First-principles data

We ran r2SCAN meta-GGA on Sn3Ge4C (P3m1) (at 6 GPa) and found that its average volume per atom is 22.2 Å^3/atom.
When GaIn3Mg2O8 (R-3m) is calculated with r2SCAN meta-GGA (remark: without LO-TO splitting), the highest optical phonon frequency at Γ is 627 1/cm.